Simulation summary

compound & space group & system & method & result & measured \\
\hline
Zn4SSe2Te & I-42m & - & Stillinger-Weber (force field) & K0 76 GPa & - \\
normal spinel magnesium aluminum oxide & - & under uniaxial strain of +2.4% in the [111] direction, other dimensions fixed & HSE06 & calculated band gap 6.86 eV & - \\
Y5Ag & P4/mmm & - & LDA & formation energy per atom -0.10 eV/atom & - \\
BaCaAs2 & P-6m2 & under uniaxial strain of +2% in the [1-100] direction, other dimensions fixed & PET-OMat-S+D3(BJ) (machine-learned potential) & lowest zone-center optical phonon frequency (negative if imaginary) 77.72 cm^-1 & - \\
L12 PtNi3 & - & (110) biaxial strain, ε = +1% & SCAN & total magnetic moment per atom 0.74 μ_B/atom & unstrained PtNi3 (Cu3Au type (L1_2), ordered, Pm-3m): saturation moment per atom 0.38 μB (annealed, ordered; extrapolated to 0 K) \\
PdZnSb2 & P-3m1 & - & PBEsol & product of resistivity and electron mean free path, averaged over directions 13.44 10⁻¹⁶ Ω m²; basal-plane ρλ 12.44 10⁻¹⁶ Ω m²; ρλ along the c-axis 16.02 10⁻¹⁶ Ω m²; polycrystalline Poisson's ratio ν (Hill average) 0.347; vL (polycrystal) 3.904 km/s; isotropic aggregate VS 1.889 km/s & - \\
BeZn3Te4 & I-42m & (001) biaxial strain, ε = -2% & r2SCAN & atomic volume 26.4 Å^3/atom & - \\
BeZn2S3 & Imm2 & - & r2SCAN & lowest zone-center optical phonon frequency (negative if imaginary) 94.48 cm^-1; average ε∞ 5.291; static refractive index n(0) averaged over directions 2.300 & - \\
Y2MnCo2 & Immm & - & PBEsol & vL (polycrystal) 4.453 km/s; isotropic aggregate VS 2.059 km/s; Debye temperature ΘD from the average sound velocity 268.1 K & - \\
LiCo2Si & Fm-3m & - & mBEEF & density of states N(E) averaged over approximately EF ± 0.2 eV 0.322 states/eV per atom; mean magnitude of the group velocity on the Fermi surface 6.349 10⁵ m/s & - \\
Pb3PtS7Te & R3m & - & r2SCAN+rVV10 & atomic volume 25.9 Å^3/atom & - \\
CoAsO4 & C2/m & (100) biaxial strain, ε = +2.4% & MACE-MPA-0+D3(BJ) (machine-learned potential) & lowest zone-center optical phonon frequency (negative if imaginary) 176.8 cm^-1 & - \\